Compound	Symmetry	System	Method	Remark	Energy of formation [eV/atom]	experiment
Mn₂AlGaN	P4/mmm, tetragonal	-	GGA-PBEsol	-	-0.23	-
trizinc dinitride	I4/mmm, tetragonal	-	MACE-MPA-0 (machine-learned potential)	-	0.23	Zn3N2 (cubic, Ia-3): formation enthalpy -22.6 kJ/mol (298 K)
YZrGe	I4/mmm	-	vdW-DF3-opt2	doubtful: it includes the strain energy of another functional's geometry	-0.76	-
UMo₂	Cmcm, orthorhombic	-	OFR2	doubtful: it includes the strain energy of another functional's geometry	0.32	-
HfBi₂Sb	Cmc2₁, orthorhombic	-	AM05	-	-0.15	-
Cd5SSeTe3	R3m	R3m order with 7% unlike pairs	vdW-DF	doubtful: it includes the strain energy of another functional's geometry	-0.50	-
WIr₄Ag₃	I4/mmm, tetragonal	-	GGA-PBEsol	-	0.32	-
nickel subselenide	Cmcm, orthorhombic	-	WC	doubtful: it includes the strain energy of another functional's geometry	-0.19	Ni3Se2 (R32): formation enthalpy -179.5 kJ/mol (298.15 K, direct reaction calorimetry)
PtPd₂NiGe₄	Pm, monoclinic	-	SOGGA	-	-0.50	-
C₁₀H₆As₄O₄	Fmmm, orthorhombic	-	r2SCAN+D3(BJ)	-	-0.12	-
ScNiO3	R3c	-	GGA-PBEsol	-	-2.19	-
tungsten sulfide selenide	Imm2, orthorhombic	-	rev-vdW-DF2	-	-0.76	-
VTa₂TiN₄	P3m1, trigonal	-	RPA@r2SCAN	-	-1.19	-
La₃Cu₄Ge₄	I-43m, cubic	-	SevenNet-l3i5 (machine-learned potential)	-	-0.54	-
Ni₃AgPb₂Bi	Cm, monoclinic	-	MACE-MPA-0 (machine-learned potential)	-	0.12	-
ZrPtSe₄	P2/m, monoclinic	-	DFT-LDA	doubtful: it includes the strain energy of another functional's geometry	-0.76	-
Ti4SnSiN2	P-6m2	-	BEEF-vdW	-	-1.07	-
SrAuGe₃	I4mm, tetragonal	-	GGA-PBEsol	-	-0.46	-
Nb₂Co₂In	P4/mbm, tetragonal	-	MACE-MPA-0 (machine-learned potential)	-	-0.14	-
BaSnCl₄	P4/mmm, tetragonal	-	RPA@r2SCAN	-	-1.98	-
TiCo₂RuSi₅	P3m1, trigonal	-	RPA@r2SCAN	-	-0.32	-
Sc₃TaCo₄	P4/mmm, tetragonal	-	MACE-MPA-0 (machine-learned potential)	-	-0.32	-
LiCuBi2O2S2	P-4m2	-	MACE-MPA-0+D3(BJ) (machine-learned potential)	-	-1.10	-
Ce₂HfN₂S₂	I4/mmm, tetragonal	-	MACE-MPA-0 (machine-learned potential)	-	-1.83	-